DFT results

r2SCAN meta-GGA gives cubic perovskite CsCaBr₃ in Pm3̄m a magnetic moment per atom of 0.0 μB/atom.